Simulation summary

hexagonal K$_6$ZnSe$_4$ in P6$_3$mc, #186 ((0001)-plane biaxial strain: +1.5%) was studied in DFT-PBE, where its mean electron mass equals 0.28 electron masses. Within DFT-PBE, rhombohedral Sc$_2$InB$_2$N$_5$ in R-3m, #166 is found to have a mean electron mass of 0.36 electron masses. In4S2SeTe in No. 156 was studied in PBE+D3 (remark: doubtful: the gap is so narrow that the bands may be inverted), where its mean electron mass equals 0.07 electron masses. tetragonal Sr$_2$TiPbO$_6$ in P4/mmm, #123 was studied in SCAN, where its mean electron mass equals 0.22 electron masses. A sheet of BiSbSe3 was studied in DFT-PBEsol, where its mean electron mass equals 0.11 electron masses. Within RPBE, zinc-blende AlAs (under uniaxial strain of +0.75% in the [111] direction) (remark: doubtful: the result may have an error that comes from the set-up or the analysis) is found to have a mean electron mass of 0.33 electron masses. In experiments on unstrained AlAs (zincblende, F-43m), the electron mass is 0.35 m_e (300 K). orthorhombic MoWO$_6$ in Amm2, #38 ((001)-plane biaxial strain: +0.8%) was studied in DFT-PBEsol, where its mean electron mass equals 0.41 electron masses. rhombohedral Cd$_3$Mg$_2$S$_4$Se in R3m, #160 was studied in DFT-r2SCAN, where its mean electron mass equals 0.20 electron masses.